First-principles data

reaction Co(iPr-amd)2* → Co(iPr-amd)* + iPr-amd* on Co/Si-terminated CoSi(100) precovered with 20.5 Co per nm², 1.56 nm² cell, iPr-amd: N,N'-diisopropylacetamidinate | optB88-vdW//rev-vdW-DF2 (remark: the same calculation in rev-vdW-DF2 missed its lab check on clean surfaces' barriers; the clean surface was searched harder than the layer; only an estimate, as no saddle converged; the clean surface's value is doubtful) | energy of the transition state less that on the clean surface, both relative to the gas: 0.43 eV
quartz (SiO$_{2}$) (space group P3$_{2}$21), fluorine–zirconium complex (FO–ZrSi), charge 0, spin 1/2, about C1 symmetry, nucleus: Si with 3 O at 1.61 to 1.62 Å and 1 F at 1.69 Å, 3.01 Å from the atom with the most spin | DD-PBE0 on HSE06 geometries (remark: this charge is never the stable one; the isotropic part lacks core polarization) | isotropic ²⁹Si hyperfine coupling a: -97.8 MHz | axial ²⁹Si hyperfine coupling b (A∥ = a + 2b): -11.5 MHz
In-Ga-Zn oxide (amorphous, 4:1:1 metal atomic ratio), In atom (bonded to 5 O; 1.79 Å from the defect) at an O vacancy with one H 3.5 Å away (charge -1; as H on metal; the missing O was bonded to 2 In and 1 Ga; the metals nearest to the vacant site are In at 1.7 Å, In at 1.8 Å, In at 2.1 Å, In at 3.0 Å and In at 3.6 Å) | LAK on r2SCAN geometries (remark: such values missed their lab check, which had only other elements; a learned potential made the glass; it may ionize in a larger cell; metals trap two of the electrons, and in HSE06 such forms are almost never as stable as charge +1) | quadrupole coupling C_Q of ¹¹⁵In: 126 MHz
V$_{2}$AlC (space group P6$_{3}$/mmc), iridium diffusion by exchange with a vacancy, on Al's site, paired with a vacancy of Al | PBEsol on r2SCAN geometries (remark: not checked against measurements) | solute-vacancy binding energy (positive if they attract): -0.01 eV
aqueous-phase scission of the scandium–nitrogen bond in ScCl$_{2}$(H$_{2}$O)-NHSc(OH)$_{2}$(H$_{2}$O) (a molecular model for ScN) by HF, 3 further explicit waters, etchant at 1 mol/L, a path on which the metal first binds the new group | ωB97M-V/C-PCM//B3LYP-D4 (remark: this method missed its lab check; the change with temperature is unreliable; the metal has fewer neighbors than in many solids, so may react far more easily than its film; the metal may hold too few waters; ωB97M-V's barriers on metals are below measured ones; forms with a further bridge, which can be much lower, were left out) | log10 of the Eyring rate per bond in s⁻¹ (80 °C, 1 mol/L of etchant): 1.2
m-ZrO$_{2}$, boron atom occupying a zirconium lattice site (BZr), charge -1, B relaxed off the site, like an interstitial beside a vacancy | r2SCAN + T-matrix (remark: not checked against measurements; the defect's scattering is probably a little low; a charged defect's resonance can depend on the cell's size; the host's anharmonic force constants fit less well than usual) | lowest resonant phonon-scattering frequency (sharp or broad, from the scattering phase shifts): 5.9 THz
free-standing (101) slab of polar orthorhombic (Pca21) Hf$_{0.5}$Zr$_{0.5}$O$_{2}$ with 8 cation layers, polar axis c, Hf and Zr in alternate planes, with 3 HF taken up on each face per 37 Å² cell | PBEsol on r2SCAN+rVV10 geometries (remark: not checked against measurements; includes the effect of the field from its faces' net charge; it may have no barrier to the lower form; only metastable) | excess energy per surface area (mean of both faces, relative to the crystal and free HF at 0 K): -0.638 J/m² | energy relative to the bulk monoclinic (P21/c) phase and free HF at 0 K: -128.0 meV per cation
reaction Sc(acac)3* → Sc(acac)2* + acac* on Al/Sc-terminated Al3Sc(111) precovered with 3.4 C2H5 per nm², 2.03 nm² cell, acac: acetylacetonate | rev-vdW-DF2 (remark: this method missed its lab check on clean surfaces' barriers; DFT didn't follow the whole path) | energy of the transition state relative to the gas-phase reactant: -0.58 eV | energy of the transition state less that on the clean surface, both relative to the gas: 1.79 eV
amorphous Al$_{2}$O$_{3}$ surface at a coverage of 7.2 OH per nm², intact adsorbed Hf(NEt2)4, coverage 0.45 per nm² | r2SCAN on r2SCAN+rVV10 geometries (remark: one small patch, and a learned potential made the glass; the surface is metastable, as it has a lower form; at best metastable, as a reacted form is lower) | shift of the vacuum level by the adsorbate (relative to the adsorbate-free surface): 0.24 eV
monoclinic Ga$_{2}$O$_{3}$, antimony atom occupying a gallium lattice site (SbGa), charge +1, spin 1/2, on the Ga site with 6 O at a mean 2.00 Å, about Cs symmetry, nucleus: Ga with 4 O at 1.82 to 1.85 Å, 3.42 Å from the atom with the most spin, mean of 2 alike | r2SCAN on HSE06 geometries (remark: this charge is never the stable one) | quadrupole coupling eQVzz/h of ⁶⁹Ga: -23.7 MHz | net spin on the atom (in its Voronoi cell): 0.009 electrons
gas-phase reaction SiHCl$_{3}$ + CH$_{3}$SH → SiHCl$_{2}$SCH$_{3}$ + HCl | ωB97M-V//ωB97X-D3(BJ) | Eckart tunneling factor at the highest transition state (100 °C): 1.2 | Eckart tunneling factor at the highest transition state (200 °C): 1.1 | Eckart tunneling factor at the highest transition state (300 °C): 1.1 | Eckart tunneling factor at the highest transition state (400 °C): 1.1
reaction [Au(C$_{3}$H$_{3}$O$_{4}$)(OH)(H$_{2}$O)$_{2}$]⁺ + C$_{3}$H$_{2}$O$_{4}$²⁻ ⇌ [Au(C$_{3}$H$_{2}$O$_{4}$)$_{2}$]⁻ + 3 H$_{2}$O in aqueous solution, ligand, in any protonation state: malonate | ωB97M-V/SMD//B3LYP-D4 with 12 explicit outer waters (remark: this method missed its lab check; the method's mean absolute error on like measurements is 2.5 log units) | log10 of the binding constant at 25 °C: 7.4 | standard Gibbs energy of reaction at 25 °C: -42.2 kJ/mol